## ZrSnSSe3 [Pm], sheet, 1 layer
rev-vdW-DF2 results
formation enthalpy: -0.80 eV per atom

## Sr3Ta2O8 [R-3m]
SevenNet-0 (machine-learned potential) results
formation enthalpy: -3.00 eV per atom